crystal; space group; case; functional; result
K4ICl3; Pm-3m; -; r²SCAN; "transverse wave speed cT in a polycrystalline solid 1.961 km s⁻¹; Debye temperature from elastic wave velocities 198.2 K"
hexagonal Pd3In(0001) slab; #194; 11.3 Å film; rev-vdW-DF2; electron work function 5.05 eV
orthorhombic lanthanum cobaltite (LaCoO3); #62; (001) surface, 10.8 Å film; BEEF-vdW; magnetization M 0.38 Bohr magnetons per atom
cubic Ba2ZrTaO6; #225; -; MACE-MPA-0 (machine-learned potential); bulk modulus 147 GPa
tetragonal Ti2Pt2Cu2InAl; #115; Nb incorporated on the Ti sublattice (14-fold site), 1 in 8; HSE06; electronic DOS in a window of about ±0.4 eV centered on the Fermi energy 0.194 states/eV per atom
tetragonal Cd5Se3Te2(100) slab; #119; 8.8 Å film; PBEsol; conduction band minimum below the vacuum level 4.20 eV
trigonal Co3PdNi2(11-20) slab; #156; 3.8 Å film; SOGGA; computed energy gap 0.00 eV
rhombohedral YLuO3(0001) slab; #148; 14.9 Å film; HISS; valence band maximum below the vacuum level 4.82 eV